Within derived from VASP (r²SCAN) and from harmonic phonons (PBEsol), zirconium nitride (P4/nmm) is found to have a harmonic volumetric lattice heat capacity CV/V at 298 K (PBEsol) of 3.02 MJ/(m³·K).
double perovskite strontium copper tungstate was studied in derived from our DFT code (r²SCAN) and from harmonic phonons (PBEsol), where its harmonic volumetric lattice heat capacity CV/V at 298 K (PBEsol) equals 2.71 MJ/(m³·K).
Within derived from VASP (r²SCAN) and from harmonic phonons (PBEsol), strontium praseodymium chromium oxide (SrPrCrO₄) (I4mm) is found to have a harmonic volumetric lattice heat capacity CV/V at 298 K (PBEsol) of 2.57 MJ/(m³·K).
ilmenite-type NiMnO₃ was studied in derived from our DFT code (r²SCAN+U) and from harmonic phonons (PBEsol), where its harmonic volumetric lattice heat capacity CV/V at 298 K (PBEsol) equals 3.18 MJ/(m³·K).
Li4TcO5 (I4/m) was studied in derived from our DFT code (r²SCAN) and from harmonic phonons (PBEsol), where its harmonic volumetric lattice heat capacity CV/V at 298 K (PBEsol) equals 3.65 MJ/(m³·K).
potassium lithium vanadium fluoride (K₂LiVF₆) (Fm3̄m) was studied in derived from our DFT code (r²SCAN+U) and from harmonic phonons (PBEsol), where its harmonic volumetric lattice heat capacity CV/V at 298 K (PBEsol) equals 2.86 MJ/(m³·K).